Crystal	Symmetry	Case	Method	Remark	Result
Zn2MoO4(TeO3)	P2_1	valence-band holes	r2SCAN + SOC	The holes are so heavy that they may hop rather than move in bands, which the calculation assumes	Seebeck coefficient at 600 K and a carrier concentration of 1e+18 cm⁻³ 823 μV/K; Seebeck coefficient at 600 K and a carrier concentration of 1e+19 cm⁻³ 625 μV/K; Seebeck coefficient at 600 K and a carrier concentration of 1e+20 cm⁻³ 427 μV/K; Seebeck coefficient at 600 K and a carrier concentration of 1e+21 cm⁻³ 228 μV/K
fergusonite LaNbO4	C2/c	electrons	r2SCAN + SOC	-	Seebeck coefficient at 600 K and a carrier concentration of 1e+18 cm⁻³ -757 μV/K; Seebeck coefficient at 600 K and a carrier concentration of 1e+19 cm⁻³ -558 μV/K; Seebeck coefficient at 600 K and a carrier concentration of 1e+20 cm⁻³ -361 μV/K; Seebeck coefficient at 600 K and a carrier concentration of 1e+21 cm⁻³ -174 μV/K
NaCaAlF6	P321	holes	r2SCAN + SOC	The holes are so heavy that they may hop rather than move in bands, which the calculation assumes	Seebeck coefficient at 600 K and a carrier concentration of 1e+18 cm⁻³ 897 μV/K; Seebeck coefficient at 600 K and a carrier concentration of 1e+19 cm⁻³ 699 μV/K; Seebeck coefficient at 600 K and a carrier concentration of 1e+20 cm⁻³ 501 μV/K; Seebeck coefficient at 600 K and a carrier concentration of 1e+21 cm⁻³ 303 μV/K
MgZr4O9	C2/m	negative charge carriers (e⁻)	r2SCAN + SOC	-	Seebeck coefficient at 600 K and a carrier concentration of 1e+18 cm⁻³ -654 μV/K; Seebeck coefficient at 600 K and a carrier concentration of 1e+19 cm⁻³ -456 μV/K; Seebeck coefficient at 600 K and a carrier concentration of 1e+20 cm⁻³ -259 μV/K; Seebeck coefficient at 600 K and a carrier concentration of 1e+21 cm⁻³ -74 μV/K
Al5P3S3	Pmm2	negative charge carriers (e⁻)	r2SCAN + SOC	-	Seebeck coefficient at 600 K and a carrier concentration of 1e+18 cm⁻³ -558 μV/K; Seebeck coefficient at 600 K and a carrier concentration of 1e+19 cm⁻³ -362 μV/K; Seebeck coefficient at 600 K and a carrier concentration of 1e+20 cm⁻³ -184 μV/K; Seebeck coefficient at 600 K and a carrier concentration of 1e+21 cm⁻³ -58 μV/K
Sr2CuInO3S	P4/nmm	negative charge carriers (e⁻)	r2SCAN + SOC	-	Seebeck coefficient at 600 K and a carrier concentration of 1e+18 cm⁻³ -416 μV/K; Seebeck coefficient at 600 K and a carrier concentration of 1e+19 cm⁻³ -225 μV/K; Seebeck coefficient at 600 K and a carrier concentration of 1e+20 cm⁻³ -75 μV/K
BeZnSn2As4	I-4	negative charge carriers (e⁻)	HSE06 + SOC	-	Seebeck coefficient at 600 K and a carrier concentration of 1e+18 cm⁻³ -465 μV/K; Seebeck coefficient at 600 K and a carrier concentration of 1e+19 cm⁻³ -283 μV/K; Seebeck coefficient at 600 K and a carrier concentration of 1e+20 cm⁻³ -147 μV/K; Seebeck coefficient at 600 K and a carrier concentration of 1e+21 cm⁻³ -87 μV/K
Al2Se2S	Imm2	negative charge carriers (e⁻)	r2SCAN + SOC	-	Seebeck coefficient at 600 K and a carrier concentration of 1e+18 cm⁻³ -532 μV/K; Seebeck coefficient at 600 K and a carrier concentration of 1e+19 cm⁻³ -339 μV/K; Seebeck coefficient at 600 K and a carrier concentration of 1e+20 cm⁻³ -173 μV/K; Seebeck coefficient at 600 K and a carrier concentration of 1e+21 cm⁻³ -62 μV/K
CaHBr	P4/nmm	electrons	r2SCAN + SOC	-	Seebeck coefficient at 600 K and a carrier concentration of 1e+18 cm⁻³ -597 μV/K; Seebeck coefficient at 600 K and a carrier concentration of 1e+19 cm⁻³ -400 μV/K; Seebeck coefficient at 600 K and a carrier concentration of 1e+20 cm⁻³ -217 μV/K; Seebeck coefficient at 600 K and a carrier concentration of 1e+21 cm⁻³ -94 μV/K
WO3	P212121	electrons	HSE06 + SOC	-	Seebeck coefficient at 600 K and a carrier concentration of 1e+18 cm⁻³ -646 μV/K; Seebeck coefficient at 600 K and a carrier concentration of 1e+19 cm⁻³ -448 μV/K; Seebeck coefficient at 600 K and a carrier concentration of 1e+20 cm⁻³ -253 μV/K; Seebeck coefficient at 600 K and a carrier concentration of 1e+21 cm⁻³ -85 μV/K
AgCuZnSnTe4	I-4	negative charge carriers (e⁻)	HSE06 + SOC	-	Seebeck coefficient at 600 K and a carrier concentration of 1e+18 cm⁻³ -204 μV/K; Seebeck coefficient at 600 K and a carrier concentration of 1e+19 cm⁻³ -255 μV/K; Seebeck coefficient at 600 K and a carrier concentration of 1e+20 cm⁻³ -112 μV/K
scheelite-type AgTcO4	-	valence-band holes	r2SCAN + SOC	-	Seebeck coefficient at 600 K and a carrier concentration of 1e+18 cm⁻³ 829 μV/K; Seebeck coefficient at 600 K and a carrier concentration of 1e+19 cm⁻³ 631 μV/K; Seebeck coefficient at 600 K and a carrier concentration of 1e+20 cm⁻³ 432 μV/K; Seebeck coefficient at 600 K and a carrier concentration of 1e+21 cm⁻³ 233 μV/K
Sr2AlSiP	P2_1/m	valence-band holes	HSE06 + SOC	-	Seebeck coefficient at 600 K and a carrier concentration of 1e+18 cm⁻³ 512 μV/K; Seebeck coefficient at 600 K and a carrier concentration of 1e+19 cm⁻³ 320 μV/K; Seebeck coefficient at 600 K and a carrier concentration of 1e+20 cm⁻³ 145 μV/K; Seebeck coefficient at 600 K and a carrier concentration of 1e+21 cm⁻³ 41 μV/K
CdSiAsP	I2_12_12_1	valence-band holes	r2SCAN + SOC	-	Seebeck coefficient at 600 K and a carrier concentration of 1e+18 cm⁻³ 603 μV/K; Seebeck coefficient at 600 K and a carrier concentration of 1e+19 cm⁻³ 411 μV/K; Seebeck coefficient at 600 K and a carrier concentration of 1e+20 cm⁻³ 248 μV/K; Seebeck coefficient at 600 K and a carrier concentration of 1e+21 cm⁻³ 121 μV/K
K2PdSe2	Immm	holes	HSE06 + SOC	-	Seebeck coefficient at 600 K and a carrier concentration of 1e+18 cm⁻³ 671 μV/K; Seebeck coefficient at 600 K and a carrier concentration of 1e+19 cm⁻³ 473 μV/K; Seebeck coefficient at 600 K and a carrier concentration of 1e+20 cm⁻³ 277 μV/K; Seebeck coefficient at 600 K and a carrier concentration of 1e+21 cm⁻³ 104 μV/K
Ba2NdNbO6	Fm-3m	valence-band holes	DFT-HSE06	-	Seebeck coefficient at 600 K and a carrier concentration of 1e+18 cm⁻³ 832 μV/K; Seebeck coefficient at 600 K and a carrier concentration of 1e+19 cm⁻³ 634 μV/K; Seebeck coefficient at 600 K and a carrier concentration of 1e+20 cm⁻³ 435 μV/K; Seebeck coefficient at 600 K and a carrier concentration of 1e+21 cm⁻³ 240 μV/K
YNbO4	P2/c	negative charge carriers (e⁻)	r2SCAN + SOC	-	Seebeck coefficient at 600 K and a carrier concentration of 1e+18 cm⁻³ -746 μV/K; Seebeck coefficient at 600 K and a carrier concentration of 1e+19 cm⁻³ -547 μV/K; Seebeck coefficient at 600 K and a carrier concentration of 1e+20 cm⁻³ -350 μV/K; Seebeck coefficient at 600 K and a carrier concentration of 1e+21 cm⁻³ -165 μV/K
Ba2LaTaO6	R-3	electrons	r2SCAN + SOC	-	Seebeck coefficient at 600 K and a carrier concentration of 1e+18 cm⁻³ -736 μV/K; Seebeck coefficient at 600 K and a carrier concentration of 1e+19 cm⁻³ -538 μV/K; Seebeck coefficient at 600 K and a carrier concentration of 1e+20 cm⁻³ -341 μV/K; Seebeck coefficient at 600 K and a carrier concentration of 1e+21 cm⁻³ -151 μV/K
Zn3Mo2O9	P2_1/m	negative charge carriers (e⁻)	HSE06 + SOC	The electrons are so heavy that they may hop rather than move in bands, which the calculation assumes	Seebeck coefficient at 600 K and a carrier concentration of 1e+18 cm⁻³ -757 μV/K; Seebeck coefficient at 600 K and a carrier concentration of 1e+19 cm⁻³ -558 μV/K; Seebeck coefficient at 600 K and a carrier concentration of 1e+20 cm⁻³ -360 μV/K; Seebeck coefficient at 600 K and a carrier concentration of 1e+21 cm⁻³ -166 μV/K
HfSe2	R-3m	negative charge carriers (e⁻)	HSE06 + SOC	-	Seebeck coefficient at 600 K and a carrier concentration of 1e+18 cm⁻³ -619 μV/K; Seebeck coefficient at 600 K and a carrier concentration of 1e+19 cm⁻³ -422 μV/K; Seebeck coefficient at 600 K and a carrier concentration of 1e+20 cm⁻³ -230 μV/K; Seebeck coefficient at 600 K and a carrier concentration of 1e+21 cm⁻³ -82 μV/K
MgBeTe2	P-4m2	valence-band holes	r2SCAN + SOC	-	Seebeck coefficient at 600 K and a carrier concentration of 1e+18 cm⁻³ 559 μV/K; Seebeck coefficient at 600 K and a carrier concentration of 1e+19 cm⁻³ 366 μV/K; Seebeck coefficient at 600 K and a carrier concentration of 1e+20 cm⁻³ 202 μV/K; Seebeck coefficient at 600 K and a carrier concentration of 1e+21 cm⁻³ 87 μV/K
Ba2OI2	Ibam	valence-band holes	r2SCAN + SOC	-	Seebeck coefficient at 600 K and a carrier concentration of 1e+18 cm⁻³ 700 μV/K; Seebeck coefficient at 600 K and a carrier concentration of 1e+19 cm⁻³ 502 μV/K; Seebeck coefficient at 600 K and a carrier concentration of 1e+20 cm⁻³ 310 μV/K; Seebeck coefficient at 600 K and a carrier concentration of 1e+21 cm⁻³ 147 μV/K
Ca4AsPO	I4mm	valence-band holes	r2SCAN + SOC	-	Seebeck coefficient at 600 K and a carrier concentration of 1e+18 cm⁻³ 626 μV/K; Seebeck coefficient at 600 K and a carrier concentration of 1e+19 cm⁻³ 429 μV/K; Seebeck coefficient at 600 K and a carrier concentration of 1e+20 cm⁻³ 242 μV/K; Seebeck coefficient at 600 K and a carrier concentration of 1e+21 cm⁻³ 102 μV/K
Ti2InC MAX phase	-	negative charge carriers (e⁻)	HSE06 + SOC	-	Seebeck coefficient at 600 K and a carrier concentration of 1e+18 cm⁻³ 12 μV/K; Seebeck coefficient at 600 K and a carrier concentration of 1e+19 cm⁻³ 12 μV/K; Seebeck coefficient at 600 K and a carrier concentration of 1e+20 cm⁻³ 12 μV/K; Seebeck coefficient at 600 K and a carrier concentration of 1e+21 cm⁻³ 11 μV/K